Compound & Case & Theory & Remark & Oxygen-17 quadrupolar coupling C_Q [MHz] & Quadrupole asymmetry parameter η \\
\hline
amorphous InGaZnO4 (cooled at 270 K/ps) & O atom (bonded to 1 In and 3 Zn; 3.61 Å from the defect) at an O vacancy (charge +2; the missing O was bonded to 1 In and 2 Zn; nearest metals Zn at 1.9 Å, Zn at 2.3 Å, In at 2.4 Å, Zn at 3.3 Å and In at 3.3 Å) & DFT (r2SCAN) & such values missed their lab check; a learned potential made the glass & 2.01 & 0.76 \\